Computed values

| Crystal | Case | Method | Remark | (0/−1) acceptor level below the conduction band [eV] | (0/−1) acceptor level above the valence band [eV] |
|---|---|---|---|---|---|
| N occupying the oxygen site in amorphous 10:1:1 In-Ga-Zn oxide | site: O, original bonds: O–In 2.07 Å, O–In 2.10 Å, O–In 2.16 Å | DFT (r2SCAN) | a learned potential made the glass; not checked against measurements, and a related check on crystals missed; a single hole may be bound too weakly; one site in one model; in a larger cell the conduction band may take its electrons | -0.59 | 1.69 |